r²SCAN+rVV10 run on CrB2O3F2 [Cm] finished: net magnetization = 0.00 μB per atom
r2SCAN meta-GGA run on Al2Ir3Sc [P-3m1] finished: E_form = -1.06 eV atom⁻¹
r²SCAN+D4 run on CuIrTe2 [P-3m1] finished: net magnetization = 0.00 μB per atom
r2SCAN meta-GGA run on B2KPbPt6 [P6/mmm] finished: ρ_calc = 15.18 g/cm3, formation energy ΔEcp relative to the most competing phases = 24 meV/atom, E_coh = 5.32 eV atom⁻¹, density of states at the Fermi level = 0.22 per eV per atom
r2SCAN meta-GGA run on Ti6Ni16Si7 [Fm-3m] finished: net magnetization = 0.00 μB per atom
r2SCAN meta-GGA run on Cu2GaSiPS3 [Pmn21] finished: average volume per atom = 18.1 Å3/atom
r²SCAN+D4 run on (C4H8Se2)(C2I2) [C2/m] finished: ρ_calc = 2.84 g/cm3, formation energy ΔEcp relative to the most competing phases = 321 meV/atom
r²SCAN+U run on Cs2NiO3 [C2/m] finished: net magnetization = 0.00 μB per atom
r2SCAN meta-GGA run on TaMoCo3Si [P63mc] finished: net magnetization = 0.17 μB per atom
DFT (PBE) run on TiFeRh2 [Fm-3m] finished: net magnetization = 0.97 μB per atom
LAK run on Mg2P2Sr [P-3m1] finished: net magnetization = 0.00 μB per atom
DFT (PBE) run on AsCoV [Pnma], spin polarization neglected finished: E_form = -0.41 eV atom⁻¹
r²SCAN+U run on Ac2CoTiO6 [Fm-3m] finished: site magnetic moment (max.) = 2.58 μ_B, saturation magnetic polarisation Js = 0.00 T, energy advantage of parallel spin alignment over the best alternative arrangement = -7 meV per magnetic atom
r²SCAN+rVV10 run on Cr2I3Br3 [P1] finished: net magnetization = 0.75 μB per atom
DFT (PBE) run on K2NiPdF6 [Fm-3m] finished: E_form = -2.02 eV atom⁻¹
r2SCAN meta-GGA run on Fe3ScO6 [Pna21] finished: site magnetic moment (max.) = 3.80 μ_B, saturation magnetic polarisation Js = 0.00 T, energy advantage of parallel spin alignment over the best alternative arrangement = -211 meV per magnetic atom
r²SCAN+rVV10 run on BaCl6Ra2 [P-3m1] finished: ρ_calc = 4.36 g/cm3, formation energy ΔEcp relative to the most competing phases = 17 meV/atom, E_coh = 4.47 eV atom⁻¹
r2SCAN meta-GGA run on KO6OsU [P4/nmm] finished: net magnetization = 0.00 μB per atom
r2SCAN meta-GGA run on B4Co4Y [P42/n] finished: site magnetic moment (max.) = 0.25 μ_B, saturation magnetic polarisation Js = 0.00 T, modulus of the electron spin polarization P(EF) = 0.0 %, energy advantage of parallel spin alignment over the best alternative arrangement = -24 meV per magnetic atom
r2SCAN meta-GGA run on AgCaCuF6 [R-3] finished: E_form = -2.39 eV atom⁻¹
DFT (PBE) run on magnesium dichromate [Pm] finished: ρ_calc = 1.35 g/cm3, E_coh = 5.09 eV atom⁻¹
DFT (PBE) run on B2BeFe2 [P4/mbm] finished: theoretical bandgap energy = 0.00 eV
the Bethe-Salpeter equation (on r²SCAN's bands) run on Y(CO3)(OH)·H2O [P21], gap: HSE06 finished: BSE binding energy of the lowest singlet exciton = 2.527 eV, first bright exciton energy above S1 = 1327 meV, singlet–triplet exchange splitting of the lowest exciton = 279.8 meV
r2SCAN meta-GGA run on AuBiEu [P63mc] finished: E_form = -0.82 eV atom⁻¹